Simulation summary

Rb2Li2CaZnSe4 [C222], +2.25% shear strain between [010] and [001] | DFT (PBEsol) | ε(0): 10.9
rubidium lithium cadmium selenide (RbLiCdSe2) [I-4m2] | PET-OMAD-S (machine-learned potential) | atomic volume: 26.1 Å3/atom
YAl2GaN4 [Pmm2] | PET-OMAD-S (machine-learned potential) | G_VRH: 75.73 GPa | E_VRH: 196.9 GPa | polycrystalline Poisson's ratio ν (Hill average): 0.300 | speed of sound (longitudinal, polycrystalline): 7.638 km/s | transverse elastic wave velocity in the polycrystal: 4.082 km/s | Debye temperature from elastic constants: 588.6 K
Ag3SO4F [P-43m], on the lattice of Ag3SeO4F | optPBE-vdW | calculated E_gap: 0.84 eV
rubidium yttrium telluride (RbYTe2) [R-3m] | DFT (PBEsol) | ε(0): 13.0
intermetallic Ir2PdGa3 [P4/mmm], +3% shear strain between [100] and [001] | hybrid DFT (HSE06) (remark: without LO-TO splitting) | ω_max(Γ): 255 cm⁻¹
intermetallic Cr2Co [Fd-3m] | PET-MAD-S 1.6 (machine-learned potential) | atomic volume: 11.1 Å3/atom
CuCdScS3 [Cm] | DFT (PBEsol) | E_form: -0.98 eV atom⁻¹
BaCa2PSb [P4mm] | vdW-DF3-opt2 | electron band mass: 0.47 m₀
intermetallic AuCu4In [F-43m] | DFT (r2SCAN) | atomic volume: 14.0 Å3/atom
Cd5HgS4Se2 [P-3m1] | DFT (PBEsol) | atomic volume: 20.6 Å3/atom
intermetallic W4NbMo3 [Cm] | DFT (PBEsol) | speed of sound (longitudinal, polycrystalline): 5.640 km/s | transverse elastic wave velocity in the polycrystal: 3.018 km/s | Debye temperature from elastic constants: 400.4 K
PbB2SeS3 [C2] | DFT (LDA) | harmonic mean of the directional hole effective masses: 0.443 m₀ | enthalpy of mixing ΔH_mix from the I422 end members PbB2Se4 and PbB2S4: 3.063 meV per atom
magnesium rhodium nickel carbide (MgRh2NiC) [P4/mmm], -1.6% biaxial strain in the (110) plane | hybrid DFT (HSE06) (remark: without LO-TO splitting) | ω_max(Γ): 553 cm⁻¹
ordered Zr2PSe1.5S0.5 [Pm], -2.25% uniaxial strain along [100] | rVV10 | atomic volume: 22.2 Å3/atom
Hf2TaSe4Te2 [P3m1] | r2SCAN+rVV10 | E_form: -1.13 eV atom⁻¹